Computed values

Task: estimate the r2SCAN result for sp²-bonded amorphous BN with a single Mo interstitial (charge 0, mean over cells' lowest sites) (remark: this method missed its lab check; the glass is a bond-switching model).
Answer: minimum interatomic distance to Mo 2.07 Å

Task: estimate the transition-state theory with Eckart tunneling on CCSD(T)//ωB97X-D3(BJ) result for the protonolysis reaction Ti(CH3O)F3(g) + CH3OH(g) → Ti(CH3O)2F2(g) + HF(g) (remark: the same calculation in ωB97M-V missed its lab check on rates; its basis overbinds saddles with such heavy atoms, so the barrier is probably too low).
Answer: log10 of the high-pressure-limit rate constant (cm³ molecule⁻¹ s⁻¹) at 100 °C -16.4, log10 of the high-pressure-limit rate constant (cm³ molecule⁻¹ s⁻¹) at 200 °C -15.9, log10 of the high-pressure-limit rate constant (cm³ molecule⁻¹ s⁻¹) at 300 °C -15.6 and log10 of the high-pressure-limit rate constant (cm³ molecule⁻¹ s⁻¹) at 400 °C -15.3

Task: estimate the RPBE//rev-vdW-DF2 result for CH3CN* → CH2CN* + H* on the Ni/Si-terminated NiSi(010) surface (lattice parameters b < a < c).
Answer: activation energy from the adsorbed reactant 1.40 eV and TS energy vs. gas-phase reactant 0.40 eV

Q: What does LAK ΔSCF on r2SCAN geometries give for an Al atom (bonded to 4 O at 1.75 to 1.88 Å and 1 H at 1.80 Å; bonded to the added H; 2.8 Å into the amorphous Al2O3 from the electrode's outer plane) at H on O's site (1.5 Å into the amorphous Al2O3 from the electrode's outer plane) in a stack of amorphous Al2O3 sandwiched between W(110) electrodes with 6.2 additional O atoms/nm² (remark: atoms' shifts narrowly missed their lab check; one small model of the interface; the stack has a lower, rebuilt form; includes a wider rearrangement of the stack; atoms move off their sites; the shift's zero is unsure by a few tenths of an eV; the frozen core made Al's shifts 12% off in test molecules)?
A: The Al 2p XPS peak shift toward higher binding energy relative to the mean line of defect-free a-Al2O3 at 3–5.5 Å from the metal is -0.78 eV.

Q: What does LAK on r2SCAN geometries give for the nearest metal to an H on metal at an O vacancy holding one H (charge +1) in amorphous form of Ga2O3 (remark: such values missed their lab check; a learned potential made the glass; some sites include a lasting rearrangement of the glass)?
A: The ⁷¹Ga nuclear quadrupole coupling constant C_Q (mean absolute value, 24 sites with Ga in that position) is 20.4 MHz, the ⁷¹Ga QCC magnitude (C_Q), min. of 24 sites where the metal is Ga is 6.7 MHz, the largest absolute ⁷¹Ga NQCC (C_Q) across 24 sites where that atom is Ga is 41.4 MHz, the SD (1σ) of absolute ⁷¹Ga C_Q values (24 Ga sites) is 8.0 MHz, the mean absolute ⁷¹Ga quadrupolar coupling constant C_Q for the 14 GaO_3H_1 sites is 21.7 MHz and the mean absolute ⁷¹Ga quadrupolar coupling constant C_Q for the 10 GaO_4H_1 sites is 18.4 MHz.

Q: What does r2SCAN on r2SCAN+rVV10 geometries give for the reaction S-S + HBr → S-Br + H-S of one molecule with one S-S bond in amorphous GeS2 network (at one 2.06 Å bond picked as typical, with the attacked S bonded to 1 S and 1 Ge, and the leaving S to 1 S and 1 Ge at an angle of 94° to the bond) (remark: the same calculation in r2SCAN+rVV10 missed its lab check on reaction energies; a learned potential made the glass)?
A: The ΔE_rxn (vs. free molecule + empty glass, negative = favourable) is 0.37 eV.

Q: What does RPBE//rev-vdW-DF2 give for the iridium (100) surface with adsorbed AlF (1.19 nm² cell) (remark: not checked against measurements)?
A: The mean adsorption energy per adsorbate at 13.4 per nm² (negative values mean binding) is -3.17 eV.

Task: estimate the r2SCAN result for a Ga atom (neighbours O at 1.87, 1.92, 1.98 and 2.13 Å; H at 1.63 Å; nearest metal Ga at 3.11 Å; 1.63 Å from the defect) at interstitial H (charge -1; as H on metal; nearest metals Ga at 1.6 Å, Ga at 2.0 Å, Ga at 2.9 Å, Ga at 3.0 Å and In at 3.1 Å) in amorphous In-Ga oxide (In:Ga = 1:2) (remark: such values missed their lab check; a learned potential made the glass; usually not the lowest form at this charge; the sign means little, as η is near 1).
Answer: ⁷¹Ga quadrupole coupling C_Q (eQV_zz/h) -14.1 MHz and ηQ 0.90